Calculated properties

compound, space group, functional, remark, highest Γ-point phonon frequency [cm⁻¹]
BaClPb, R-3m, rev-vdW-DF2, without LO-TO splitting, 165
ZrHfSi, I4/mmm, PET-OMat-S (machine-learned potential), without LO-TO splitting, 315
AuCu2GaSe4, I-42m, PET-MAD-S 1.6 (machine-learned potential), without LO-TO splitting, 240
Co2Ga4IrNi, R-3m, MACE-MPA-0 (machine-learned potential), without LO-TO splitting, 214
CuGa2S4, P-3m1, rVV10, without LO-TO splitting, 408
Sc3Au2Ag, P4/mmm, MACE-MPA-0 (machine-learned potential), without LO-TO splitting, 179
AgCo2Hf2, P4/mbm, PET-OMat-S (machine-learned potential), without LO-TO splitting, 236
Mg3Au4Ga, P4/mmm, HSE, without LO-TO splitting, 259
O9P2Pt4, Pnma, MACE-MPA-0 (machine-learned potential), without LO-TO splitting, 1078
Bi2O6PdSr, R3, vdW-DF2, without LO-TO splitting, 524
Y2Nb2SiO9, C2/m, SevenNet-0 (machine-learned potential), without LO-TO splitting, 1000
CaSc2Ni, P4/mmm, MACE-MPA-0 (machine-learned potential), without LO-TO splitting, 208
Bi4Cd3MgTi4, Amm2, PET-OMat-S (machine-learned potential), without LO-TO splitting, 233
Pt8GaGe2, Immm, PET-OMat-S (machine-learned potential), without LO-TO splitting, 205
MnSb2Ti, P-3m1, GGA-PBEsol, without LO-TO splitting, 247
H6IrLi2Na, P-3m1, SG4, without LO-TO splitting, 2074
Ge5N8Sn, F-43m, PET-OMAD-S (machine-learned potential), without LO-TO splitting, 879
PSc4SnTe2, P2/m, MACE-MPA-0 (machine-learned potential), without LO-TO splitting, 273
Ca4Cu3Ni, Pmm2, PET-OMat-S (machine-learned potential), without LO-TO splitting, 203
B4BiP3, I-42m, GFN1-xTB (tight binding), without LO-TO splitting, 757
Cl3FMgTl2, Immm, GGA-PBEsol, without LO-TO splitting, 523
CoMnZn2, I4/mmm, PET-OMat-S (machine-learned potential), without LO-TO splitting, 254
Sr4In6O12S, I-43m, SevenNet-l3i5 (machine-learned potential), without LO-TO splitting, 611
Rh8V, I4/mmm, PET-OMAD-S (machine-learned potential), without LO-TO splitting, 255